PBE0-D3(BJ)//ωB97X-D3(BJ) run on dissociative electron capture by Nb(OH) in the gas phase to form Nb⁻ and OH (remark: not checked against measurements; an atom's spin-orbit lowering may be too small) finished: reaction threshold energy from thermochemistry at 0 K = 4.09 eV
GGA-PBEsol run on copper dialuminide (CuAl2) in I4/mcm, substitutional Cu on the Al sublattice paired with a single Al vacancy (remark: the same calculation in r2SCAN missed its lab check on diffusion in compounds; a lower path may exist) finished: migration barrier in the basal plane = 0.65 eV, basal-plane diffusion activation energy Q, E_f + Em, stoichiometric composition at 300 °C = 2.65 eV, migration energy along the c axis = 0.57 eV, activation enthalpy for diffusion parallel to c, ΔHf + ΔHm, at stoichiometry and 300 °C = 2.57 eV